{"compound": "monoclinic Ge2SiC", "space_group": "Cm", "system": "neutral C vacancy (site 1 of 2), 32-atom simulation cell", "method": "optB86b-vdW", "density of states within about 0.4 eV of the Fermi level [states/eV per atom]": 0.189}
{"compound": "half-Heusler NiZnSb", "method": "PBEsol", "density of states within about 0.4 eV of the Fermi level [states/eV per atom]": 0.365}
{"compound": "NbMoS2Se2", "space_group": "P-6m2", "method": "PBE+D3(BJ)", "density of states within about 0.4 eV of the Fermi level [states/eV per atom]": 0.398}
{"compound": "trigonal Ir3Ni2PtCu3", "space_group": "P31m", "method": "WC", "density of states within about 0.4 eV of the Fermi level [states/eV per atom]": 1.168, "spin polarisation near the Fermi level [%]": -13.62, "largest spin moment on one atom [μB]": 0.578}